First-principles data

optB88-vdW//rev-vdW-DF2 run on Ta(CH₃)₂(NH₃)Cl₂* → Ta(CH₃)(NH₃)Cl₂* + CH₃* on the N-terminated ε-TaN(10-11) surface (remark: this method puts whole depositions too far uphill) finished: reaction energy (each species adsorbed separately) = -0.84 eV
RPBE//rev-vdW-DF2 run on elementary step *N₂H₄ → *NH₂NH + *H on Rh(111) in the presence of 1.9 adsorbed MeCp per nm², in-plane cell area 1.57 nm² (remark: not checked against measurements) finished: reaction energy (each species adsorbed separately) = -0.03 eV
r²SCAN+rVV10//rev-vdW-DF2 run on the reaction N2H4* → 2 NH2* on Mo(110) precovered with 1.1 C6H6 per nm², 1.75 nm² cell (remark: not checked against measurements) finished: reaction energy (each species adsorbed separately) = -2.89 eV
RPBE//r²SCAN+rVV10 run on (110) surface of niobium carrying 7.3 F per nm² on the terrace, etch step *NbOF + *F → NbOF2(g) (the Nb is an adatom, and takes F from the terrace), surface area of 1.23 nm² per cell (remark: not checked against measurements) finished: reaction energy (to the adsorbed products, before desorption) = -0.10 eV
r²SCAN+rVV10//rev-vdW-DF2 run on the reaction Al(iPr-amd)I* → AlI* + iPr-amd* on Al/Cu-terminated η2-CuAl(001) (axes b < c < a), iPr-amd: N,N'-diisopropylacetamidinate (remark: this method puts whole depositions too far uphill) finished: reaction energy (each species adsorbed separately) = 0.38 eV
rev-vdW-DF2 run on scission of surface-bound Hf(NH₂)Br₂ into surface-bound HfBr₂ and NH₂ on the Hf/N termination of HfN(100) (remark: this method puts whole depositions too far uphill) finished: reaction energy (each species adsorbed separately) = 0.52 eV
r²SCAN+rVV10 run on amorphous organosilicate dielectric (SiCOH) averaging 0.33 methyl groups per silicon atom (simulated as Si₃₀C₁₀O₅₅H₃₀), reaction Si-CH3 + CH3OH → Si-OCH3 + CH4 of one molecule with one Si-CH3 bond, for one 1.83 Å Si–C bond selected for low transition-state energy, attacked Si coordinated by 3 O and 1 C, leaving C by 3 H and 1 Si, at 108°, 112° and 113° to the breaking bond (remark: this method missed its lab check on reaction energies; the glass is a bond-switching model) finished: reaction energy (from the free gas and the empty glass, with the by-product removed to the gas, negative if favourable) = -1.31 eV
r²SCAN+rVV10//rev-vdW-DF2 run on reaction Ru(tmm)(CO)3* → Ru(CH2C(CH)CH2)(CO)3* + H* on Al/Ru-terminated RuAl(110), tmm: trimethylenemethane (remark: this method puts whole depositions too far uphill; a pose with a barely broken bond is lower; a ligand is bound by another atom than usual; the slab's lower magnetic state isn't used) finished: reaction energy (each species adsorbed separately) = -1.90 eV
rev-vdW-DF2//r²SCAN+rVV10 run on Si(111), with one CH3 on each top Si atom, etch step (*Si)3Si(CH3) + HF(g) → (*Si)2SiF(CH3) + *SiH (HF breaking the Si-Si back bond), 1.15 nm² cell (remark: not checked against measurements) finished: reaction energy (from the separated reactants to the product, at the best site found) = 0.06 eV
HSE06-D3(BJ)//r²SCAN+rVV10 run on bare Ge(100) showing the p(2×2) buckled-dimer structure, reaction ZnEt* → Zn* + Et* (further dissociation; following ZnEt2 → ZnEt* + Et*; the grafted Zn is bonded to one Ge of the surface), A = 1.28 nm² per surface cell (remark: not checked against measurements) finished: reaction energy = -0.38 eV
RPBE//rev-vdW-DF2 run on the reaction MoOCl4* + SiCl3* → MoOCl3* + SiCl4* on Si-terminated Mo5Si3(110) (remark: this method puts whole depositions too far uphill; a bond is so stretched that an adsorbate may be little more than its pieces) finished: reaction energy (each species adsorbed separately) = -0.35 eV
RPBE//rev-vdW-DF2 run on decomposition of SiCl₃N(C(CH₃)(NCH(CH₃)₂))(CH(CH₃)₂)* into SiCl₂N(C(CH₃)(NCH(CH₃)₂))(CH(CH₃)₂)* and Cl* on the Ni/Si termination of NiSi(010) (b < a < c axis convention) (remark: not checked against measurements; a lower, chelated state may have been missed; may include a sideways shift of the top layer, which this method favours) finished: reaction energy (each species adsorbed separately) = -0.62 eV
rev-vdW-DF2//r²SCAN+rVV10 run on clean (11-20) surface of 4H-SiC, etch step CCl4(g) → CCl3 (on 1 Si) + Cl (on 1 Si), where the CCl3 is held only through its Cl, with no bond from its C to the surface (CCl4 breaking its C-Cl bond), surface area of 1.07 nm² per cell (remark: not checked against measurements; a far lower form of the product probably exists) finished: reaction energy (from the separated reactants to the product) = -0.84 eV
optB88-vdW//rev-vdW-DF2 run on the reaction Al(N(CH3)2)* → Al* + N(CH3)2* on Al/Cu-terminated θ-CuAl2(101) (remark: this method puts whole depositions too far uphill) finished: reaction energy (each species adsorbed separately) = -0.01 eV
RPBE//r²SCAN+rVV10 run on bare In0.5Ga0.5As(110), etch step *InCl + HCl(g) → *InCl-Cl + H (on 1 As) (HCl splitting its H-Cl bond; once the site has reacted with 1 HCl), 1.46 nm² cell (remark: not checked against measurements; other bonds change too; the alloy is an ordered stand-in; the product isn't quite the equation's) finished: reaction energy (from the separated reactants to the product) = -0.45 eV
HSE06-D3(BJ)//r²SCAN+rVV10 run on hydroxylated monoclinic HfO₂(001), with 7.6 bridging OH per nm², reaction O-H* + O-TiCl3* → (O)2TiCl2* + HCl (later ligand exchange; following O-H* + TiCl4 → O-TiCl3* + HCl; the grafted Ti is bonded to two O and one OH of the surface), in-plane supercell area of 1.06 nm² (remark: not checked against measurements) finished: reaction energy (to the separated products) = 2.15 eV, reaction energy (to the separated products, at the best site found) = 0.87 eV
RPBE//r²SCAN+rVV10 run on β-Si3N4(0001) with 6.0 NH2 and 6.0 NH per nm², etch step (*N)2(*NH)Si(CH3) + HF(g) + H2O(g) → (*N)2SiF(CH3)···*NH2 + H2O(g) (HF adding across the Si-N back bond (to *NH), with H2O as the proton's relay), 1.50 nm² cell (remark: not checked against measurements) finished: reaction energy (from the separated reactants to the separated products) = 1.16 eV, reaction energy (from the separated reactants to the separated products, at the best site found) = 1.03 eV, reaction energy (from the separated reactants to the adsorbed products, before desorption) = 0.98 eV
HSE06-D3(BJ)//r²SCAN+rVV10 run on (110)-oriented CuCl surface, ligand transfer Cl* + Al(CH3)3 → CH3* + AlCl(CH3)2, which hands CH3 to a top Cu atom (originally bonded to 3 Cl), surface area of 1.60 nm² per cell (remark: not checked against measurements; the product has a lower form; the whole slab distorted, so it may not be the real surface) finished: reaction energy (from the most strongly bound state found to the separated products) = 1.92 eV
optB88-vdW//rev-vdW-DF2 run on breakdown of CHCCHC* into CCHC* and CH* on an Ir(111) surface carrying a preadsorbed O layer of 5.8 atoms per nm², in-plane cell area 1.03 nm² (remark: not checked against measurements) finished: reaction energy (each species adsorbed separately) = 0.09 eV
r²SCAN+rVV10//rev-vdW-DF2 run on CH₃I(ads) → CH₃(ads) + I(ads) on C54-TiSi₂(131) (Si/Ti termination, a < b < c) (remark: not checked against measurements) finished: reaction energy (each species adsorbed separately) = -1.64 eV
optB88-vdW//rev-vdW-DF2 run on reaction Ru(cymene)(chd)* → Ru(cymene)* + chd* on Ru(10-11), chd: 1,3-cyclohexadiene, cymene: p-cymene (remark: this method puts whole depositions too far uphill) finished: reaction energy (each species adsorbed separately) = -3.25 eV
rev-vdW-DF2//r²SCAN+rVV10 run on Pt(111) surface, no adsorbates or surface termination groups, reaction F* + SiF3* → SiF4 (ligand's removal by a reducing agent's fragment; following SiF4 → SiF3* + F*; the grafted Si is bonded to one Pt of the surface), A = 1.07 nm² per surface cell (remark: not checked against measurements; its electronic state is in doubt) finished: reaction energy (to the separated products) = -0.86 eV, reaction energy (to the adsorbed products, before desorption) = 0.01 eV
optB88-vdW//rev-vdW-DF2 run on the reaction Sc(N(CH3)2)2* + H* → Sc(N(CH3)2)* + HN(CH3)2* on Sc/Si-terminated ScSi(010) (axes c < a < b) (remark: this method puts whole depositions too far uphill) finished: reaction energy (each species adsorbed separately) = 1.40 eV
optB88-vdW//rev-vdW-DF2 run on the reaction Ni(tmeda)Cl2* + Al(C2H5)2* → Ni(tmeda)Cl* + Al(C2H5)2Cl* on Al-terminated NiAl(100), tmeda: tetramethylethylenediamine (remark: this method puts whole depositions too far uphill) finished: reaction energy (each species adsorbed separately) = -0.09 eV
r²SCAN+rVV10 run on clean AlAs(110), reaction GaCl3(g) → GaCl2* + Cl* (dissociative adsorption; GaCl2 goes to the As atom and Cl to the Al atom) at two bonded surface atoms (bare Al and bare As), 1.36 nm² cell (remark: not checked against measurements; other bonds change too) finished: reaction energy (from the separated reactants to the product) = -2.30 eV
rev-vdW-DF2 on r²SCAN+rVV10 geometries run on amorphous InGaZnO4, reaction Ga-O + CH3OH → Ga-OCH3 + H-O of one molecule with one Ga-O bond, at one 1.85 Å bond picked as typical, with the attacked Ga bonded to 4 O, and the leaving O to 1 Ga, 1 Zn and 1 In at angles of 112° and 119° to the bond (remark: the same calculation in r2SCAN+rVV10 missed its lab check on reaction energies; a learned potential made the glass; other bonds change too; the search is unsure in glasses with a metal; the molecule falls apart with no barrier; the attacked bond doesn't fully break) finished: reaction energy (from the free gas and the empty glass, negative if favourable) = 2.43 eV
optB88-vdW//rev-vdW-DF2 run on reaction ZrCp2Cl* → ZrCp2* + Cl* on Si-terminated ZrSi2(021) (axes c < a < b) (remark: this method puts whole depositions too far uphill) finished: reaction energy (each species adsorbed separately) = -0.32 eV
optB88-vdW//rev-vdW-DF2 run on HfSi(210) surface reaction SiH₃F* → SiH₃* + F* (Si-terminated slab, cell edges b < c < a) (remark: not checked against measurements) finished: reaction energy (each species adsorbed separately) = -0.28 eV
optB88-vdW//rev-vdW-DF2 run on reaction ZrCp2* → Zr(Cp)* + (Cp)* on Al-terminated D023-ZrAl3(110) (remark: this method puts whole depositions too far uphill) finished: reaction energy (each species adsorbed separately) = -0.47 eV
rev-vdW-DF2//r²SCAN+rVV10 run on bare Al(111), reaction TiCl3* → TiCl2* + Cl* (further dissociation; following TiCl4 → TiCl3* + Cl*; the grafted Ti is bonded to three Al of the surface), 1.10 nm² cell (remark: not checked against measurements) finished: reaction energy = 0.52 eV
r²SCAN+rVV10//rev-vdW-DF2 run on reaction Cu(vtms)* → Cu* + vtms* on Cu(111), vtms: vinyltrimethylsilane, SiC5H12 (remark: this method puts whole depositions too far uphill) finished: reaction energy (each species adsorbed separately) = 0.72 eV
r²SCAN+rVV10//rev-vdW-DF2 run on the reaction NiCp(NO)* → Ni(cyclo[CCHCHCHCH])(NO)* + H* on Al-terminated Ni2Al3(10-11) (remark: this method puts whole depositions too far uphill) finished: reaction energy (each species adsorbed separately) = -0.05 eV